CdUTiO₆ [P3̄1c] by r2SCAN meta-GGA → NN Ti–O separation 1.96 Å, NN U–O separation 2.08 Å, NN Cd–O separation 2.34 Å
Li₂Sn₅ [P4/mbm] by r2SCAN meta-GGA → NN Li–Sn separation 2.98 Å
Mg₄Ni₃Sn₈ [P4̄m2] by r2SCAN meta-GGA → NN Ni–Sn separation 2.55 Å, NN Mg–Ni separation 2.68 Å, NN Mg–Sn separation 3.00 Å
CrZnAl₂ [P4/mmm] by r2SCAN meta-GGA → NN Cr–Al separation 2.72 Å, NN Zn–Al separation 2.72 Å